Task: estimate the LAK result for Mg2Pd3Sb (space group P-3m1).
Answer: density of states within about 0.4 eV of the Fermi level 0.339 states/eV per atom